DFT results

We ran r²SCAN+U on TlCa5Co2Se8O24 (C2) and found that its density is 3.92 g/cm³ and its energy above competing phases is 11 meV/atom.
We ran DFT-r2SCAN on Cu2Pd3 (P4/mmm) and found that its density is 10.90 g/cm³, its energy above competing phases is 12 meV/atom, its cohesive energy is 4.10 eV/atom and its states at Fermi level is 0.87 per eV per atom.
We ran DFT-r2SCAN on Hf2Si3As (Amm2) and found that its density is 8.45 g/cm³, its energy above competing phases is 178 meV/atom, its cohesive energy is 5.42 eV/atom and its states at Fermi level is 0.44 per eV per atom.
When Zr3ScC3Br2 (P2/m) is calculated with DFT-r2SCAN, the density is 5.56 g/cm³, the energy above competing phases is 2 meV/atom, the cohesive energy is 6.46 eV/atom and the states at Fermi level is 0.11 per eV per atom.
We ran DFT-r2SCAN on Mg2KPTe (C2/m) and found that its density is 2.88 g/cm³, its energy above competing phases is 48 meV/atom and its cohesive energy is 2.97 eV/atom.
We ran DFT-r2SCAN on PbCd5O10B2 (Pnma) and found that its density is 6.94 g/cm³, its energy above competing phases is 1 meV/atom and its cohesive energy is 4.35 eV/atom.
When In2Sn4Te (P-3m1) is calculated with DFT-r2SCAN, the density is 5.53 g/cm³, the energy above competing phases is 63 meV/atom, the cohesive energy is 2.95 eV/atom and the states at Fermi level is 0.30 per eV per atom.
When TcNbTi10Pb12O36 (Fmm2) is calculated with DFT-r2SCAN, the density is 7.70 g/cm³, the energy above competing phases is 29 meV/atom and the cohesive energy is 5.68 eV/atom.
When Zr2InCuS6 (P2_1/m) is calculated with r²SCAN+rVV10, the density is 4.27 g/cm³, the energy above competing phases is 52 meV/atom and the cohesive energy is 5.00 eV/atom.
We ran DFT-r2SCAN on Ba2OsO6 (Fm-3m) and found that its density is 6.73 g/cm³, its energy above competing phases is 42 meV/atom and its cohesive energy is 5.33 eV/atom.
We ran DFT-r2SCAN on OsCdO4 (Cmmm) and found that its density is 8.15 g/cm³, its energy above competing phases is 44 meV/atom and its cohesive energy is 4.57 eV/atom.
When Sc4RbAs2Te3 (P-6m2) is calculated with DFT-r2SCAN, the density is 5.04 g/cm³, the energy above competing phases is 46 meV/atom, the cohesive energy is 4.42 eV/atom and the states at Fermi level is 0.34 per eV per atom.
We ran DFT-r2SCAN on Ca5Au2Pb4 (Pbam) and found that its density is 7.87 g/cm³, its energy above competing phases is 5 meV/atom, its cohesive energy is 3.30 eV/atom and its states at Fermi level is 0.46 per eV per atom.
When MoVAgTeO8 (P2/c) is calculated with DFT-r2SCAN, the density is 5.20 g/cm³, the energy above competing phases is 22 meV/atom and the cohesive energy is 4.89 eV/atom.
When GeSi9 (P-4) is calculated with DFT-r2SCAN, the density is 2.66 g/cm³, the energy above competing phases is 3 meV/atom and the cohesive energy is 4.59 eV/atom.
When SnYF7 (P2_1) is calculated with r²SCAN+rVV10, the density is 4.34 g/cm³, the energy above competing phases is 10 meV/atom and the cohesive energy is 5.07 eV/atom.
We ran r²SCAN+rVV10 on Ta5Se11 (Cmcm) and found that its density is 8.01 g/cm³, its energy above competing phases is 38 meV/atom, its cohesive energy is 5.32 eV/atom and its states at Fermi level is 0.24 per eV per atom.
Experiment gives TiSi2 (Cmcm) a density of 3.9 g/cm³ (C49). When C49 TiSi2 (Cmcm) is calculated with DFT-r2SCAN, the density is 4.07 g/cm³, the energy above competing phases is -14 meV/atom, the cohesive energy is 5.21 eV/atom and the states at Fermi level is 0.24 per eV per atom.
When BaCs2SiO4 (C2/m) is calculated with DFT (LDA), the density is 5.35 g/cm³.
In experiments on GeSe (Pnma), the density is 5.52 g/cm³ (orthorhombic) and the cohesive energy is 642 kJ/mol (heats of formation). We ran r²SCAN+rVV10 on alpha-GeSe (Pnma) and found that its density is 5.32 g/cm³, its energy above competing phases is 29 meV/atom and its cohesive energy is 3.59 eV/atom.
We ran r²SCAN+rVV10 on Cd6GeTe8 (P-42m) and found that its density is 5.69 g/cm³ and its cohesive energy is 2.55 eV/atom.
We ran DFT-r2SCAN on SrRbBO3 (P2_13) and found that its density is 3.36 g/cm³, its energy above competing phases is 35 meV/atom and its cohesive energy is 5.55 eV/atom.
We ran r²SCAN+rVV10 on tetragonal YOCl (P4/nmm) and found that its density is 4.66 g/cm³, its energy above competing phases is -108 meV/atom and its cohesive energy is 6.34 eV/atom.
When TaO5As (P4_12_12) is calculated with DFT-r2SCAN, the density is 5.11 g/cm³, the energy above competing phases is 12 meV/atom and the cohesive energy is 5.79 eV/atom.
In the lab, Fe2Zr (Fd-3m) shows a density of 7.7 g/cm³. We ran DFT-r2SCAN on C15 Fe2Zr and found that its density is 7.53 g/cm³, its energy above competing phases is -80 meV/atom, its cohesive energy is 5.21 eV/atom and its states at Fermi level is 0.60 per eV per atom.
We ran r²SCAN+rVV10 on ThMg2Te4 (Pnma) and found that its density is 6.38 g/cm³, its energy above competing phases is 59 meV/atom and its cohesive energy is 4.01 eV/atom.
We ran DFT-r2SCAN on IrRhB2 (Pmma) and found that its density is 12.79 g/cm³, its energy above competing phases is 6 meV/atom, its cohesive energy is 6.55 eV/atom and its states at Fermi level is 0.12 per eV per atom.
When Ge3Mo2O12 (P21/c) is calculated with r²SCAN+rVV10, the density is 5.65 g/cm³, the energy above competing phases is 56 meV/atom and the cohesive energy is 5.37 eV/atom.
When ScPtP (P-62m) is calculated with DFT-r2SCAN, the density is 9.44 g/cm³, the cohesive energy is 5.70 eV/atom and the states at Fermi level is 0.132 per eV per atom.
When CsGa3Th3Te3 (C2/m) is calculated with r²SCAN+rVV10, the density is 7.15 g/cm³, the energy above competing phases is 7 meV/atom, the cohesive energy is 4.77 eV/atom and the states at Fermi level is 0.20 per eV per atom.
When Ni4H3 (I4/mmm) is calculated with DFT-r2SCAN, the density is 8.23 g/cm³, the energy above competing phases is 29 meV/atom, the cohesive energy is 3.64 eV/atom and the states at Fermi level is 0.48 per eV per atom.
When LaP5O14 (P2_1/c) is calculated with DFT-r2SCAN, the density is 3.23 g/cm³, the energy above competing phases is -30 meV/atom and the cohesive energy is 5.58 eV/atom.